{"formula": "TiMg(101)", "sg": "P4/nmm, No. 129", "case": "16.4 Å thick film", "xc": "LDA", "vacuum work function [eV]": 3.67}
{"formula": "antimony(III) telluride", "case": "substitutional Cl impurity at the Te site (ClTe) (3-fold site) in a sheet, 1 out of 36", "xc": "EV93", "remark": "doubtful", "vacuum work function [eV]": 3.78}
{"formula": "Al3CuAu2Hf3(10-10)", "sg": "P-62m, No. 189", "case": "17.5 Å thick film", "xc": "r²SCAN+SOC", "vacuum work function [eV]": 4.11}
{"formula": "CuSr2(010)", "sg": "Pnma, No. 62", "case": "8.6 Å thick film", "xc": "r²SCAN", "vacuum work function [eV]": 2.69}
{"formula": "uranium borocarbide(100)", "sg": "Cmcm, No. 63", "case": "3.6 Å thick film", "xc": "GGA-PBEsol", "vacuum work function [eV]": 3.17}
{"formula": "ZnNiPtHf(100)", "sg": "I-4m2, No. 119", "case": "4.0 Å thick film", "xc": "HSEsol", "vacuum work function [eV]": 4.26}
{"formula": "CuScY(110)", "sg": "I4mm, No. 107", "case": "7.0 Å thick film", "xc": "r²SCAN+D3(BJ)-ATM", "vacuum work function [eV]": 3.02}
{"formula": "Ag4AuBa5(110)", "sg": "P4/mmm, No. 123", "case": "8.5 Å thick film", "xc": "r²SCAN+rVV10", "vacuum work function [eV]": 2.51}
{"formula": "PtTaSe3Te", "sg": "Cm, No. 8", "case": "sheet, 3 monolayers", "xc": "MS0", "remark": "doubtful", "vacuum work function [eV]": 4.29}
{"formula": "Ru3CuAl2", "sg": "P-3m1", "case": "(11-20) surface, 4.2 Å film", "xc": "GGA-PBEsol", "vacuum work function [eV]": 4.63}
{"formula": "CsCl-type TlLa(110)", "sg": "Pm-3m, No. 221", "case": "13.9 Å thick film", "xc": "HSE", "vacuum work function [eV]": 3.17}
{"formula": "Mg2ZnO3", "case": "(001) film, about 13 Å thick ({100} on the underlying cubic axes), with Hg for the outermost Zn", "xc": "GGA-PBEsol", "vacuum work function [eV]": 3.48}
{"formula": "Ga3IrMg3Ge2(10-10)", "sg": "P-62m, No. 189", "case": "11.8 Å thick film", "xc": "MGGAC", "remark": "doubtful", "vacuum work function [eV]": 4.07}
{"formula": "Al5Pd2Ba(100)", "sg": "Immm, No. 71", "case": "10.4 Å thick film", "xc": "HSE", "vacuum work function [eV]": 3.84}
{"formula": "Ti2V3Si4", "sg": "P21/c", "case": "(010) surface, 12.8 Å film", "xc": "HISS", "vacuum work function [eV]": 3.67}
{"formula": "Zn6Cu2Mn(010)", "sg": "C2/m, No. 12", "case": "3.8 Å thick film", "xc": "GGA-PBEsol", "remark": "not the ground state", "vacuum work function [eV]": 4.27}
{"formula": "Pd5Ni", "sg": "R32", "case": "(10-10) surface, 4.0 Å film", "xc": "GGA-PBEsol", "vacuum work function [eV]": 4.71}
{"formula": "Ga4CuY5(110)", "sg": "P4/mmm, No. 123", "case": "9.8 Å thick film", "xc": "HSE", "vacuum work function [eV]": 3.42}
{"formula": "CoNiCu2", "sg": "R3m", "case": "(11-20) surface, 6.2 Å film", "xc": "r²SCAN", "vacuum work function [eV]": 4.40}
{"formula": "Bi2Sc4O(100)", "sg": "I4/mmm, No. 139", "case": "10.7 Å thick film", "xc": "GGA-PBEsol", "vacuum work function [eV]": 3.34}
{"formula": "PtRu3GeSi3", "case": "(110) film, ≈11 Å thick, Si → Ga substitution at the outermost Si sites", "xc": "EV93", "vacuum work function [eV]": 4.11}
{"formula": "In2AgNi2(11-20)", "sg": "P3m1, No. 156", "case": "4.3 Å thick film", "xc": "LDA", "vacuum work function [eV]": 4.57}
{"formula": "Al2Cu4Ti3(11-20)", "sg": "P-3m1, No. 164", "case": "4.2 Å thick film", "xc": "GGA-PBEsol", "vacuum work function [eV]": 4.38}
{"formula": "NiPd", "case": "(11-20) film, ≈8 Å thick, Pd → Fe substitution at the outermost Pd sites", "xc": "HSE03", "vacuum work function [eV]": 3.83}
{"formula": "Zr3IrGa5", "sg": "P-62m", "case": "(10-10) surface, 5.7 Å film", "xc": "GGA-PBEsol", "vacuum work function [eV]": 3.73}
{"formula": "AuPt2Fe", "case": "(11-20) film, ~8 Å thick", "xc": "r²SCAN", "vacuum work function [eV]": 4.86}
{"formula": "SnW2TaS8", "case": "neutral S vacancy defect (VS) (next to 2 Sn and 1 W) in a sheet, 36-atom host supercell", "xc": "r²SCAN", "remark": "doubtful", "vacuum work function [eV]": 5.53}
{"formula": "In4AuSb(11-20)", "sg": "R-3m, No. 166", "case": "4.6 Å thick film", "xc": "GGA-PBEsol", "remark": "doubtful", "vacuum work function [eV]": 4.25}
{"formula": "VMoN2", "sg": "P-6m2", "case": "(11-20) surface, 5.6 Å film", "xc": "r²SCAN", "vacuum work function [eV]": 4.41}
{"formula": "CrCaO3", "case": "(001) film, ≈8 Å thick, O → S substitution at the outermost O sites", "xc": "GGA-PBEsol", "vacuum work function [eV]": 4.92}
{"formula": "Sn6InCu3Au2(11-20)", "sg": "R-3, No. 148", "case": "7.5 Å thick film", "xc": "r²SCAN", "vacuum work function [eV]": 4.42}
{"formula": "HfZrCoSi2", "sg": "C2/m", "case": "(010) surface, 5.8 Å film", "xc": "r²SCAN+rVV10", "vacuum work function [eV]": 4.24}